Computed values

According to r2SCAN+rVV10, the band of the bend of OH bonded to Si (mixed with the Si-O stretch of OH bonded to Si; motion of the slab's own bonds; the lower in wavenumber of 2 such; one mode per cell) at the reacting site before the step O-SiMe3* + BCl3 → O-BCl2* + SiMe3Cl (earlier: SiMe3(NMe2) binds at O-H and loses NMe2 as HNMe2) on hydroxylated (101) face of α-cristobalite SiO2 with 4.9 OH nm⁻² present as single silanols (cell area 1.6 nm²) (remark: such values missed their lab check in r2SCAN+rVV10) has a band position (harmonic approximation) of 885 cm^-1.